Within EAM (force field), FeCo$_{6}$Pd(11-20) surface in P3m1 (6.3 Å thick) is found to have a surface energy σ of 2.05 J/m^2.